niobium molybdenum vanadium oxide (Nb2MoVO8) (Cmm2) by r²SCAN (remark: not the ground state) → electronic DOS in a window of about ±0.4 eV centered on the Fermi energy 0.233 states/eV per atom, spin polarisation of the electronic states near the Fermi level 49.94 %, largest local magnetic moment (spin contribution) 1.412 Bohr magnetons
tungsten molybdenum boride (WMoB4) (R-3m) by LDA → electronic DOS in a window of about ±0.4 eV centered on the Fermi energy 0.283 states/eV per atom